Computed values

| Formula | Symmetry | Case | Method | D(E) averaged from about 0.4 eV below to about 0.4 eV above EF [states/eV per atom] |
|---|---|---|---|---|
| trigonal Ta₂Mo₂S₅Se₃ | P3m1 | Sc-on-Ta substitution (Sc_Ta) (next to 3 S and 3 Se), substitution level 1/6 | HSE06+D3(BJ) | 0.260 |